Computed values

reduced-density amorphous InGaZnO4 (ρ = 5.53 g cm⁻³), Ga atom (bonded to 4 O at 1.83 to 1.92 Å), undefected host, quenched structure no. 6; HSE06 on r2SCAN geometries (remark: such values missed their lab check; a learned potential made the glass); quadrupole coupling C_Q of ⁷¹Ga 22.7 MHz